DFT results

Calculations on tetragonal Ti4MoC4 (I4/m) with r²SCAN yield an electronic DOS in a window of about ±0.4 eV centered on the Fermi energy of 0.428 states/eV per atom.

With r²SCAN, we obtain for V_Cu× in hexagonal BaPd2Cu3 (P6/mmm) (36-atom cell) an electronic DOS in a window of about ±0.4 eV centered on the Fermi energy of 0.294 states/eV per atom.

Calculations on orthorhombic Zr3NbN3 (Cmcm) with WC yield an electronic DOS in a window of about ±0.4 eV centered on the Fermi energy of 0.471 states/eV per atom.

With HSEsol, we obtain for Ag_In in fluorite-type AuIn2 (12.5% Ag) an electronic DOS in a window of about ±0.4 eV centered on the Fermi energy of 0.331 states/eV per atom.

With r²SCAN, we obtain for Cs_Ba (12-fold site) in tetragonal Ba2SrIn (P4mm) (1 in 16) an electronic DOS in a window of about ±0.4 eV centered on the Fermi energy of 1.111 states/eV per atom.

Calculations on V_Rh× (4-fold site) in tetragonal La2Rh3AuGa4 (P-4m2) (30-atom cell) with WC yield an electronic DOS in a window of about ±0.4 eV centered on the Fermi energy of 0.698 states/eV per atom.

With r²SCAN, we obtain for orthorhombic Ti3PdPt2Ge2Si (Amm2) (remark: doubtful: the average over energy may be far from the value at the Fermi level itself, and can even change the other way) an electronic DOS in a window of about ±0.4 eV centered on the Fermi energy of 0.596 states/eV per atom.

Calculations on Ag_In in hexagonal Hf6RuIn2 (P-62m) (1 in 6) with HSE yield an electronic DOS in a window of about ±0.4 eV centered on the Fermi energy of 0.769 states/eV per atom.

Calculations on orthorhombic ZrIrAs (Imm2) with GGA-PBEsol yield an electronic DOS in a window of about ±0.4 eV centered on the Fermi energy of 0.438 states/eV per atom.

With r²SCAN, we obtain for Pt_Ru (next to 1 In, 7 Nb and 6 Ru) in rhombohedral Nb3Ru4In (R-3m) (1 in 16) an electronic DOS in a window of about ±0.4 eV centered on the Fermi energy of 0.753 states/eV per atom.

Calculations on Ag_Ti (3-fold site) in ε-titanium monoxide (1 in 18) with GFN1-xTB (tight binding) yield an electronic DOS in a window of about ±0.4 eV centered on the Fermi energy of 1.410 states/eV per atom.

Calculations on Mg_Al (11-fold site) in trigonal Cu2Al3 (P-3m1) (1 in 18) with r²SCAN+SOC yield an electronic DOS in a window of about ±0.4 eV centered on the Fermi energy of 0.238 states/eV per atom.

With r²SCAN+rVV10, we obtain for Sc_Ti in NiAs-type titanium monosulfide (1 in 18) an electronic DOS in a window of about ±0.4 eV centered on the Fermi energy of 0.610 states/eV per atom.

Calculations on Fe_Ir× in tetragonal NbFeIr2 (P4/mmm) (32-atom cell) with GGA-PBEsol (remark: doubtful) yield an electronic DOS in a window of about ±0.4 eV centered on the Fermi energy of 0.798 states/eV per atom, a spin polarization near the Fermi level of -26.38 %, a net spin magnetic moment per cell of 8.104 μ_B and a largest single-site spin moment (m_max) of 1.418 μ_B.

Calculations on C substituting for P in Ta4CoP (P4/mcc) (1 in 4) with r²SCAN+rVV10 yield an electronic DOS in a window of about ±0.4 eV centered on the Fermi energy of 0.682 states/eV per atom.

With HSEsol, we obtain for Y_i× in tetragonal La6YS8 (I4/mmm) (30-atom cell) an electronic DOS in a window of about ±0.4 eV centered on the Fermi energy of 0.404 states/eV per atom.